{"compound": "Cu3PS4", "space_group": "Pm, #6", "method": "PET-OMAD-S (machine-learned potential)", "relative energy E_rel (reference: Pmn21 ordering) [meV atom⁻¹]": 110.6}
{"compound": "LiGaS2", "space_group": "Fdd2, #43", "method": "PBEsol", "relative energy E_rel (reference: Pmn21 ordering) [meV atom⁻¹]": -93.81}
{"compound": "GeSiO4", "space_group": "P21/c", "method": "rigid-ion Morse (force field)", "relative energy E_rel (reference: Pmn21 ordering) [meV atom⁻¹]": -0.154}
{"compound": "Ge2SSe", "space_group": "P21/m", "method": "LDA (VWN)", "remark": "doubtful: it includes the strain energy of another functional's geometry", "relative energy E_rel (reference: Pmn21 ordering) [meV atom⁻¹]": -0.953}
{"compound": "InGaAs2", "space_group": "Aem2, #39", "method": "SCAN", "relative energy E_rel (reference: Pmn21 ordering) [meV atom⁻¹]": -3.770}
{"compound": "W2SSe3", "space_group": "Pmm2, #25", "method": "rev-vdW-DF2", "relative energy E_rel (reference: Pmn21 ordering) [meV atom⁻¹]": 0.431}